DFT results

* Os2Hf (space group Fd-3m): DFT-r2SCAN bulk modulus 289 GPa
* MgCaK2Sb2 (space group Ibam): DFT-PBE formation energy -0.70 eV per atom